Calculations on H<sub>i</sub> in BN (F-43m) (total magnetic moment 0 μB for q = +1 and 1 μB for q = 0) with DD-r²SCAN (remark: such values missed their lab check) yield a full width at half maximum of the emission band at 0 K for electron capture at charge +1 of 0.69 eV and a 0 K emission peak width (FWHM) for capture of a VBM hole by the 0 charge state of 0.63 eV.